DFT results

C₂NF₃ (space group R3m), gap: G0W0 by the Bethe-Salpeter equation (on r2SCAN's bands, from G0W0's gap) → computed energy of the lowest optically active exciton (with Eg from G0W0) 8.58 eV